Simulation summary

DFT (LDA) gives an In substitutional on Al (InAl) (8-fold site) in Al$_{3}$Rh$_{2}$Ru (space group P4/mmm) (1 in 12) (remark: doubtful: it includes the strain energy of another functional's geometry) a substitutional energy of 1.9 eV.